vdW-DF-C09 gives substitutional Rh on the Sn site in S2 Sn1 (I41/amd, no. 141) (1 out of 8) a substitutional energy of 0.1 eV.
mBEEF gives substitutional Al on the Cd site (site 3 of 3) in Cd1 Hg1 Te2 (P3m1, no. 156) (1 out of 9) (remark: doubtful: it includes the strain energy of another functional's geometry) a substitutional energy of 0.3 eV.